Simulation summary

Within r2SCAN shifted to the HSE06 gap, Rb₂Ag(SCN)₃ in #14 is found to have a refractive index at long wavelengths of 1.80, an electronic permittivity of 3.25, a refractive index at 589 nm of 1.85, a birefringence at long wavelengths of 0.046, a birefringence at 589 nm of 0.054 and a Abbe number of 23.
Within r2SCAN shifted to the HSE06 gap, Cu₂S in #224 is found to have a refractive index at long wavelengths of 2.47, an electronic permittivity of 6.11, a refractive index at 589 nm of 2.69, an onset of direct absorption at 1 per μm of 2.65 eV, a calculated onset above band gap of 0.00 eV and an onset of direct absorption at 10 per μm of 2.86 eV.